Calculated properties

According to ωB97M-V/SMD//B3LYP-D4, the first transition state in the aqueous cleavage of the Si-O bond of SiF3-OSn(OH)3 (a cluster model of a silicate of Sn) by H3PO4 (3 further explicit waters, etchant at 1 mol/L, associative path; at this point: Si-O forms) has a Wiberg bond order (WBO) of the silicon–oxygen bond to the leaving group of 0.87, an IAO charge on the central Si atom of 2.05 e, an IAO partial charge of the leaving oxygen atom of -1.03 e and a WBI of the forming Si–O bond of 0.17.